Simulation summary

* BaCaHf2O6 (No. 123): LDA (remark: doubtful) hole mass (harmonic mean over directions) 1.216 m_e
* reidite (ZrSiO4) (I41/a), +2% biaxial strain in the (100) plane: PBEsol hole mass (harmonic mean over directions) 1.395 m_e, energy relative to the unstrained cell 8.625 meV/atom, mean in-plane stress, positive in tension 7.142 GPa
* vacancy-ordered double perovskite cesium hexachloroplumbate(IV), +2.25% [111] uniaxial strain, lateral dimensions fixed: PBE (remark: doubtful) hole mass (harmonic mean over directions) 2.213 m_e
* GaIn3Se2Te2 (No. 156), uniaxially strained by -1% along [1-100]: PBE+D3(BJ) hole mass (harmonic mean over directions) 0.101 m_e, energy relative to the unstrained cell 0.622 meV/atom, uniaxial stress, positive in tension -0.557 GPa
* SeTeW (No. 186), uniaxially strained by +1% along [11-20]: TASK hole mass (harmonic mean over directions) 0.799 m_e
* Mo2S2SeTe (No. 156): r2SCAN+rVV10 hole mass (harmonic mean over directions) 0.989 m_e
* ordered Hf0.5Zr0.5O2 (No. 11): PBEsol (remark: doubtful) hole mass (harmonic mean over directions) 1.820 m_e
* As2GaIn2P (No. 8): r2SCAN+D4 hole mass (harmonic mean over directions) 0.106 m_e
* beta-quartz germanium dioxide: PBE (remark: doubtful) hole mass (harmonic mean over directions) 3.593 m_e
* GaAl3O6 (Cm), -0.8% uniaxial strain along [001]: PBEsol hole mass (harmonic mean over directions) 3.863 m_e, energy relative to the unstrained cell 0.578 meV/atom, uniaxial stress, positive in tension -2.189 GPa
* ordered InSe0.5S0.5 (No. 160): LDA (remark: doubtful: the gap is so narrow that the bands may be inverted) hole mass (harmonic mean over directions) 0.106 m_e
* MoSe5Te3W3 (No. 156): rev-vdW-DF2 (remark: doubtful: the gap is so narrow that the bands may be inverted) hole mass (harmonic mean over directions) 0.798 m_e
* diamond (carbon), -3% equibiaxial strain in (001): PBE hole mass (harmonic mean over directions) 0.327 m_e, energy relative to the unstrained cell 40.01 meV/atom, mean in-plane stress, positive in tension -38.50 GPa [expt.: C (diamond, Fd-3m): hole mass 1.1 m_e (single crystal, 1e+16 carriers per cm³, 300 K, type IIb, p-type, optical)]
* AlHf2LiO6 (No. 25): PBEsol (remark: doubtful) hole mass (harmonic mean over directions) 1.808 m_e
* ScAlO3 (R-3): r2SCAN (remark: doubtful) hole mass (harmonic mean over directions) 2.056 m_e
* ilmenite CdSnO3 (R-3), -1.5% biaxial strain in the (0001) plane, other dimensions held: PBEsol+D3 (remark: doubtful) hole mass (harmonic mean over directions) 2.529 m_e
* alpha-sodium hydroxide, uniaxially strained by -0.5% along [100]: WC (remark: doubtful) hole mass (harmonic mean over directions) 1.402 m_e
* 6H-zinc sulfide, -4.5% equibiaxial strain in (0001): PBE hole mass (harmonic mean over directions) 0.432 m_e, energy relative to the unstrained cell 41.78 meV/atom, mean in-plane stress, positive in tension -7.460 GPa [expt.: unstrained ZnS (phase not stated): hole mass 0.57 m_e (average weighted mass)]
* Li8ZrO6 (R-3): PBEsol hole mass (harmonic mean over directions) 1.349 m_e
* hafnium germanate (HfGeO4) (No. 115): r2SCAN (remark: doubtful) hole mass (harmonic mean over directions) 1.649 m_e
* CsCl-type CsAu (Pm-3m), at 1 GPa: PBEsol hole mass (harmonic mean over directions) 0.110 m_e
* ordered CdSe0.5S0.5 (No. 31), +0.5% equibiaxial strain in (001): revPBE (remark: doubtful) hole mass (harmonic mean over directions) 0.257 m_e
* SrGeCO (P3m1): PBE+D3(BJ) hole mass (harmonic mean over directions) 1.923 m_e
* Na2NbO6Ta (No. 123): r2SCAN (remark: doubtful) hole mass (harmonic mean over directions) 1.643 m_e